formula, case, method, remark, result
non-crystalline La₂Si₂O₇, one Kr atom, transition-state theory on PBE0-D3(BJ) on r2SCAN+rVV10 geometries, "not checked against measurements; a learned potential made the glass; uncertain by an order of magnitude or more; a real film may be far more permeable; in some cells a lower path may be missing, or the top is approximate, as no saddle converged, or what the saddle joins is unconfirmed, or one of the path's saddles is unconfirmed, so the barrier may be too low, or the energy may include a settling of the glass, or the gas only turns or shifts at the saddle", "log₁₀[P/(mol m⁻¹ s⁻¹ Pa⁻¹)] for the dilute gas at 25 °C, 5-cell median -72.9; log₁₀[P/(mol m⁻¹ s⁻¹ Pa⁻¹)] for the dilute gas at 200 °C, 5-cell median -51.3; log₁₀[P/(mol m⁻¹ s⁻¹ Pa⁻¹)] for the dilute gas at 400 °C, 5-cell median -40.4; log₁₀[P/(mol m⁻¹ s⁻¹ Pa⁻¹)] for the dilute gas at 900 °C, 5-cell median -29.3"
non-crystalline Y₂Si₂O₇, "one Kr atom, at one cell's bottleneck, in a ring of 4 Y, 2 Si and 6 O atoms, centred 1.39 Å from the nearest atom of the undisturbed glass, closest contact Kr to O 2.71 Å", transition-state theory on r2SCAN+rVV10, not checked against measurements; a learned potential made the glass; bonds of the glass change; a lower path may be missing; uncertain by an order of magnitude or more; a real film may be far more permeable, "log₁₀[P/(mol m⁻¹ s⁻¹ Pa⁻¹)] (that cell, dilute gas, 25 °C) -95.5; log₁₀[P/(mol m⁻¹ s⁻¹ Pa⁻¹)] (that cell, dilute gas, 200 °C) -65.6; log₁₀[P/(mol m⁻¹ s⁻¹ Pa⁻¹)] (that cell, dilute gas, 400 °C) -50.4; log₁₀[P/(mol m⁻¹ s⁻¹ Pa⁻¹)] (that cell, dilute gas, 900 °C) -35.0"